Calculated properties

When adsorbed pyridine on the bare Mo(110) surface (associative (non-dissociative) adsorption at 0.89 nm⁻²) is calculated with rev-vdW-DF2, the shortest bond from adsorbate N to surface Mo is 2.09 Å.